Simulation summary

TiV2CN2 [P3m1]
functional: PET-OMat-S (machine-learned potential)
minimum optical phonon frequency ω_min at the Γ point (imaginary modes negative): 189.2 cm⁻¹

CaPd2Sn [R-3m]
functional: DFT-r2SCAN
minimum optical phonon frequency ω_min at the Γ point (imaginary modes negative): 75.01 cm⁻¹

Hf4InGeN2 [P-6m2]
functional: PET-OMat-S (machine-learned potential)
minimum optical phonon frequency ω_min at the Γ point (imaginary modes negative): 53.68 cm⁻¹

Cd4HgSeTe4 [I-4]
functional: PET-MAD-S 1.6 (machine-learned potential)
minimum optical phonon frequency ω_min at the Γ point (imaginary modes negative): 32.17 cm⁻¹

HfWTi2C4 [R3m], on the lattice of TaWTi2C4
functional: DFT-r2SCAN
minimum optical phonon frequency ω_min at the Γ point (imaginary modes negative): 94.86 cm⁻¹

MgScPtAu [F-43m]
functional: DFT-PBEsol
minimum optical phonon frequency ω_min at the Γ point (imaginary modes negative): 69.33 cm⁻¹
dimensionless electron–phonon coupling λ_el-ph: 0.465
electron mean free path at room temperature: 7.338 nm

ordered Sn0.25Si0.75 [P-4m2]
functional: DFT-PBEsol
minimum optical phonon frequency ω_min at the Γ point (imaginary modes negative): 88.46 cm⁻¹

TiCu [Pmma]
functional: DFT (LDA)
remark: doubtful: it relaxed to a cell whose proportions differ from the given one's by over 8%
minimum optical phonon frequency ω_min at the Γ point (imaginary modes negative): 105.4 cm⁻¹

B11 TiAu [P4/nmm], +2.4% uniaxial strain along [001], other dimensions held
functional: PET-OMat-S (machine-learned potential)
minimum optical phonon frequency ω_min at the Γ point (imaginary modes negative): 87.27 cm⁻¹

tetradymite-type Bi2Te2Se
functional: rVV10
minimum optical phonon frequency ω_min at the Γ point (imaginary modes negative): 36.76 cm⁻¹

SrCaYAgSe4 [P2/m], -0.8% biaxial strain in the (001) plane
functional: DFT-r2SCAN
minimum optical phonon frequency ω_min at the Γ point (imaginary modes negative): 16.03 cm⁻¹
orientationally averaged electronic relative permittivity ε_r,∞: 6.130
long-wavelength index of refraction (isotropic average): 2.476

LiIrS2 [P-3m1]
functional: r2SCAN+D3(BJ)-ATM
minimum optical phonon frequency ω_min at the Γ point (imaginary modes negative): 175.5 cm⁻¹
orientationally averaged electronic relative permittivity ε_r,∞: 10.20
long-wavelength index of refraction (isotropic average): 3.194

V2Ni2PtPd [Pmm2], -1.5% biaxial strain in the (100) plane
functional: CHGNet 0.3.0 (machine-learned potential)
minimum optical phonon frequency ω_min at the Γ point (imaginary modes negative): 35.01 cm⁻¹

AlGa3TiO8 [Cm]
functional: DFT-r2SCAN
minimum optical phonon frequency ω_min at the Γ point (imaginary modes negative): 81.46 cm⁻¹
orientationally averaged electronic relative permittivity ε_r,∞: 3.933
long-wavelength index of refraction (isotropic average): 1.983

ZrSe3 [P21/m], +1% uniaxial strain along [010]
functional: rVV10
minimum optical phonon frequency ω_min at the Γ point (imaginary modes negative): 40.59 cm⁻¹

Au3Pd2 [I4/mmm]
functional: EAM (force field)
minimum optical phonon frequency ω_min at the Γ point (imaginary modes negative): 53.94 cm⁻¹

La2AgAl7 [P4mm]
functional: HISS
minimum optical phonon frequency ω_min at the Γ point (imaginary modes negative): 63.60 cm⁻¹

MoRu2Ni2 [I4mm], +3% shear strain between [001] and [110]
functional: DFT-PBEsol
minimum optical phonon frequency ω_min at the Γ point (imaginary modes negative): 113.2 cm⁻¹

LaNbAl4 [F-43m], on the lattice of ScNbAl4
functional: DFT-HSE06
minimum optical phonon frequency ω_min at the Γ point (imaginary modes negative): 138.5 cm⁻¹

K2CaH3F [Immm], -1% biaxial strain in the (001) plane
functional: PET-MAD-S 1.6 (machine-learned potential)
minimum optical phonon frequency ω_min at the Γ point (imaginary modes negative): 60.28 cm⁻¹

ordered In1.5Ga1.5N2As [P3m1]
functional: DFT-PBEsol
minimum optical phonon frequency ω_min at the Γ point (imaginary modes negative): 22.60 cm⁻¹

TiAuAl [F-43m]
functional: DFT (LDA)
minimum optical phonon frequency ω_min at the Γ point (imaginary modes negative): 237.0 cm⁻¹

L10 VPt
functional: DFT-PBEsol
minimum optical phonon frequency ω_min at the Γ point (imaginary modes negative): 175.3 cm⁻¹

ScAgGa [P-6m2]
functional: HISS
minimum optical phonon frequency ω_min at the Γ point (imaginary modes negative): 96.46 cm⁻¹

InSbO3 [R3m]
functional: DFT (LDA)
minimum optical phonon frequency ω_min at the Γ point (imaginary modes negative): 139.7 cm⁻¹

ilmenite-type MnNiO3 [R-3], -2% biaxial strain in the (0001) plane
functional: DFT-HSE06
minimum optical phonon frequency ω_min at the Γ point (imaginary modes negative): 199.0 cm⁻¹

CsRb2MgBr5 [Immm]
functional: DFT-PBEsol
minimum optical phonon frequency ω_min at the Γ point (imaginary modes negative): 35.70 cm⁻¹
orientationally averaged electronic relative permittivity ε_r,∞: 2.890
long-wavelength index of refraction (isotropic average): 1.700

ThTeF2 [Pmmn], -2.4% uniaxial strain along [001]
functional: DFT-r2SCAN
minimum optical phonon frequency ω_min at the Γ point (imaginary modes negative): 65.56 cm⁻¹

RuNiCu [P4mm], on the lattice of CoNiCu
functional: SevenNet-0 (machine-learned potential)
minimum optical phonon frequency ω_min at the Γ point (imaginary modes negative): 80.05 cm⁻¹

ordered Sr0.75Ca0.25S [P4/mmm]
functional: DFT-PBEsol
minimum optical phonon frequency ω_min at the Γ point (imaginary modes negative): 62.91 cm⁻¹
orientationally averaged electronic relative permittivity ε_r,∞: 4.936
long-wavelength index of refraction (isotropic average): 2.222
optical birefringence (extraordinary minus ordinary): 0.002

infinite-layer CaCuO2
functional: MACE-MPA-0 (machine-learned potential)
minimum optical phonon frequency ω_min at the Γ point (imaginary modes negative): 104.7 cm⁻¹

SnSiC [P-3m1], -3% uniaxial strain along [1-100]
functional: DFT-r2SCAN
minimum optical phonon frequency ω_min at the Γ point (imaginary modes negative): 78.82 cm⁻¹